Calculated properties

crystal  case  method  remark  initial-state ΔBE(In 1s) vs. the In mean in the defect-free film [eV]  initial-state In 1s core-level binding energy shift relative to the same atom in the defect-free structure [eV]
a-InGaZnO4 at a low density of 5.53 g/cm³  In atom (neighbours O at 2.15, 2.18, 2.20, 2.23 and 2.33 Å; H at 1.84 Å; nearest metal In at 3.15 Å; 1.84 Å from the defect) at interstitial H (charge -1; as H on metal; nearest metals In at 1.8 Å, In at 2.3 Å, Ga at 3.2 Å, Zn at 3.5 Å and Ga at 3.5 Å)  r²SCAN  not checked against measurements; a learned potential made the glass; usually not the lowest form at this charge; without the cell's charged background, about 0.2 eV higher per unit of positive charge; with the core hole its sign may differ  -0.15  -0.57